DFT results

At the DFT (LDA) level, orthorhombic Nb<sub>3</sub>MoW in Cmcm (remark: doubtful: it includes the strain energy of another functional's geometry) shows an energy of mixing from Nb3Mo2 and Nb3W2 in the I4/mmm structure of 0.865 meV/atom.